Computed values

Task: estimate the PBE0-D3(BJ)//ωB97X-D3(BJ) result for the gas-phase dissociative electron attachment e⁻ + AlMe(OH) → AlMe + OH⁻ (remark: not checked against measurements).
Answer: thermochemical threshold energy at 0 K 2.39 eV